SrLaIn (P63/mmc), neutral La-on-In antisite, 36-atom cell by DFT-HSE06 → calculated gap between filled and empty levels 0.000 eV
hexagonal Be1 Cr1 La3 S7 (P63, #173), neutral interstitial O atom, 24-atom cell by DFT-HSE06 (remark: not the ground state) → calculated widest gap near the Fermi level 2.138 eV, calculated gap between filled and empty levels 2.138 eV, net spin moment of the cell 6 μB, largest spin moment on one atom 2.946 μB
hexagonal C2 S1 Sc4 Se1 (P-6m2, #187), (11-20) surface, 3.4 Å film by DFT-PBEsol → surface energy 1.30 J/m²
ZrV7C4S4 (C2/m), close pair by DFT (LDA) (remark: doubtful: it includes the strain energy of another functional's geometry) → interaction energy of the pair (negative for attraction) -0.111 eV
triclinic Cu3 Mo2 O9 (P-1, #2), W at the Mo position (site 2 of 2), 1 in 4 by LDA+U → calculated widest gap near the Fermi level 1.239 eV, calculated gap between filled and empty levels 1.239 eV
monoclinic S1 Sb2 Se1 Te1 (C2/m, #12) by r2SCAN+D3(BJ) → energy of formation -0.25 eV per atom
In2Ga2P3As (Cm), (010) surface, 6.0 Å film by DFT-r2SCAN → surface energy 0.68 J/m²
In2 Sc1 Zn1, film with its surfaces parallel to the (001) planes, about 7 Å thick ({0001} on the underlying hexagonal axes) by DFT-r2SCAN (remark: doubtful) → density of states within about 0.2 eV of the Fermi level 0.648 states/eV per atom
Ti3Pt2NiSi3 (Imm2), (010) surface, 12.2 Å film by r2SCAN+rVV10 → ionization potential 4.51 eV
CsMnTe2 (P-1) by N12 → largest spin moment on one atom 3.441 μB
tetragonal O4 Sn2 Ti1 (P42/mbc, #135), Ca at the Sn position, 1 in 8 by DFT-r2SCAN (remark: doubtful: it includes the strain energy of another functional's geometry) → substitution energy -3.51 eV
tetragonal Cu1 Hf1 P2 (P4/nmm, #129), (101) surface, 9.9 Å film by N12 (remark: doubtful: it includes the strain energy of another functional's geometry) → surface energy 1.51 J/m²